Ti5Si3 (P63/mcm), Ca migration by the vacancy mechanism, on Ti's site, paired with a vacancy of Ti, rich limits set by the pure elements or spontaneous vacancies, ignoring other compounds by r2SCAN (remark: this method missed its lab check; an upper bound; diffusion in real samples may be far faster) -> activation energy of diffusion with equilibrium vacancies, Ti-rich 5.65 eV, activation energy of diffusion with equilibrium vacancies, Si-rich 4.35 eV
reaction AlH(iPr-amd)* → AlH* + iPr-amd* on Al/Cu-terminated η2-CuAl(001) (axes b < c < a), iPr-amd: N,N'-diisopropylacetamidinate by RPBE//rev-vdW-DF2 (remark: the barrier may be far too high, as the path may not begin at the reactant's lowest pose) -> transition-state energy relative to the adsorbed reactant 0.76 eV
ordered Hf₀.₅Zr₀.₅O₂ (P-1, triclinic), tantalum interstitial (Taᵢ), an ordered alloy by r2SCAN (remark: the spin is unsure; a lower state may be missing) -> local magnetic moment on the Ta atom in charge state 0, within its PAW sphere 0.27 μ_B
amorphous Al2O3 with 7.2 F per nm², ligand transfer F* + Zn(C2H5)2 → C2H5* + ZnF(C2H5), which hands C2H5 to a top Al atom (originally bonded to 2 O and 2 F), 1.11 nm² cell by ωB97M-V//r2SCAN+rVV10 (remark: r2SCAN+rVV10 missed its lab check on barriers; one patch of a glass that a learned potential made; the surface is metastable, as it has a lower form) -> activation energy E_a, referenced to the adsorbed state 0.56 eV, transition state energy with respect to the separated reactants -0.29 eV, reverse barrier from the adsorbed products 0.25 eV
wurtzite GaN (P6₃mc, hexagonal), rhodium interstitial (Rhᵢ), charge +2, spin 1/2, about Cs symmetry, nucleus: Rh with 6 N at 2.15 to 2.41 Å and 6 Ga at 2.29 to 2.72 Å, part of the defect and with the most spin by DD-PBE0 on HSE06 geometries -> Voronoi atomic spin population ρ 0.651 electrons
polar orthorhombic (Pca21) HfO2 with Lu on 6.25% of the cation sites and compensating vacancies on 1.56% of the O sites, (111) film at 0% biaxial strain, one quasi-random Hf30Lu2O63 cell, single domain, axis 1 the long one and 3 along the polarization as counted from fluorite by r2SCAN (remark: not checked against measurements) -> elastic stiffness coefficient c11 (Voigt notation) 373 GPa, elastic stiffness coefficient c22 (Voigt notation) 400 GPa, elastic stiffness coefficient c33 (Voigt notation) 401 GPa, elastic stiffness coefficient c23 (Voigt notation) 131 GPa, elastic stiffness coefficient c13 (Voigt notation) 111 GPa, elastic stiffness coefficient c12 (Voigt notation) 145 GPa
the gas-phase dissociative ionization e⁻ + V(NMe2)2 → V(NMe2)⁺ + NMe2 + 2 e⁻ by CCSD(T)//ωB97X-D3(BJ) (remark: not checked against measurements) -> 0 K thermochemical limit for the reaction 9.62 eV
InGaZnO₄ (P2/m, monoclinic), complex formed by gallium on the zinc site and a zinc vacancy (Ga_Zn–V_Zn), with its cations ordered, net spin 1 μB at charge 0 and 0 μB at charge -1 by DD-r2SCAN (remark: one charge is never the lowest (negative U)) -> (0/1-) level relative to the valence band maximum 1.50 eV, (0/1-) level's depth below the conduction band minimum 2.58 eV
ferroelectric Pca2_1 HfO₂(111) film sandwiched between Ru(0001) electrodes under short-circuit conditions, 6 cation planes thick, hcp Ru strained to fit the film, abrupt single-domain model, polarization counted from cubic fluorite, with 1/2 O removed and 1/2 F added for each outermost cation at its top interface, polarized toward the top interface, planes counted from the interface that the polarization points away from by r2SCAN+rVV10 (remark: not checked against measurements) -> out-of-plane polar displacement of cations relative to anions in cation layer 1 0.15 Å, out-of-plane polar displacement of cations relative to anions in cation layer 2 0.18 Å, out-of-plane polar displacement of cations relative to anions in cation layer 3 0.17 Å, out-of-plane polar displacement of cations relative to anions in cation layer 4 0.17 Å, out-of-plane polar displacement of cations relative to anions in cation layer 5 0.17 Å
wurtzite AlN (P63mc), Sc on Al's site next to a vacancy of Al, charge 0, spin 3/2, about Cs symmetry, nucleus: Al with 4 N at 1.87 to 1.89 Å, 1.87 Å from the atom with the most spin, mean of 2 alike, the higher in isotropic coupling's size of 2 such by HSE06 (remark: the sign means little, as η is near 1) -> e²qQ/h of ²⁷Al 2.67 MHz, η_Q 0.96
polar Pca2_1 Hf₀.₅Zr₀.₅O₂(001) slab between the O faces of two IrO₂(100) electrodes shorted together, 8 cation planes thick, ordered alloy, rutile IrO2 strained to fit the film, abrupt single-domain model, polarization counted from cubic fluorite, with 1/2 O removed and 1/2 F added for each outermost cation at its top interface, at the bottom electrode by spin-polarized r2SCAN+rVV10 on geometries relaxed without spin (remark: the same calculation in r2SCAN+rVV10 missed its lab check; an electrode reconstructed; includes any change in the interface's bonding) -> ferroelectric modulation of the electron barrier height (polarisation away from minus towards the electrode) 2.08 eV
cubic diamond (C), substitutional lithium atom (Li_C), net spin 2 μB at charge +1 and 3 μB at charge 0 by HSE06 (remark: the spin is unsure; such values missed their lab check) -> ΔE_rel at q = +1, initial geometry q = 0 0.21 eV, Huang–Rhys factor in charge state +1, starting from the geometry of charge state 0 5.4, effective mode energy in charge state +1, one-dimensional +1/0 configuration coordinate 38 meV, ΔE_rel at q = 0, initial geometry q = +1 0.37 eV, Huang–Rhys factor in charge state 0, starting from the geometry of charge state +1 6.0, effective mode energy in charge state 0, one-dimensional +1/0 configuration coordinate 62 meV